First-principles data

B2NSb (space group R3m) by DFT-PBEsol → mass per unit volume 5.513 g/cm^3, mean nearest-neighbour (NN) spacing 1.774 Å, unit cell dimension a 3.193 Å, c-axis length 16.10 Å, Sb-site bond length averaged over the 4 nearest neighbours 2.184 Å
ordered SnSe0.5Te1.5 (space group P3m1) by rev-vdW-DF2 → mass per unit volume 6.325 g/cm^3, mean nearest-neighbour (NN) spacing 2.980 Å, unit cell dimension a 4.078 Å, c-axis length 12.75 Å, Sn-site bond length averaged over the 6 nearest neighbours 3.074 Å
Cu2ZnSiSe4 (space group P-3m1) by PBE+D3(BJ) → mass per unit volume 5.246 g/cm^3, mean nearest-neighbour (NN) spacing 2.318 Å, unit cell dimension a 3.661 Å, c-axis length 14.63 Å, Cu-site bond length averaged over the 2 nearest neighbours 2.248 Å [observed: Cu2ZnSiSe4 (wurtz-stannite, Pmn21): density 5.242 g/cm³ (300 K, X-ray)]
GeS (space group F-43m) by rev-vdW-DF2 → mass per unit volume 3.128 g/cm^3, mean nearest-neighbour (NN) spacing 2.623 Å, unit cell dimension a 6.058 Å, shortest distance between germanium and a neighbouring atom 2.623 Å [observed: GeS (amorphous): density 3.31 g/cm³ (red-brown form, specific gravity)]
ordered AlSe0.5S0.5 (space group R3m) by PBE+D3(BJ) → mass per unit volume 2.990 g/cm^3, mean nearest-neighbour (NN) spacing 2.382 Å, unit cell dimension a 3.637 Å, Al-site bond length averaged over the 4 nearest neighbours 2.428 Å
Sb (space group R-3m), started as P21/m by PBE+D3(BJ) → mass per unit volume 7.054 g/cm^3, mean nearest-neighbour (NN) spacing 3.060 Å, unit cell dimension a 4.315 Å, c-axis length 5.332 Å, shortest distance between antimony and a neighbouring atom 3.060 Å [observed: Sb (trigonal, R-3m): density 6.691 g/cm³ (single crystal, 298 K)]
Sr2HfNbO6 (space group P4/mmm) by DFT-PBEsol → mass per unit volume 6.761 g/cm^3, mean nearest-neighbour (NN) spacing 2.188 Å, unit cell dimension a 4.049 Å, c-axis length 8.127 Å, Nb-site bond length averaged over the 4 nearest neighbours 2.017 Å
In3SbSeTe5 (space group Cm) by DFT-PBE → mass per unit volume 6.023 g/cm^3, mean nearest-neighbour (NN) spacing 2.898 Å, unit cell dimension a 20.91 Å, cell length b 4.268 Å, c-axis length 7.356 Å, angle β between the conventional lattice vectors a and c 96.29 degrees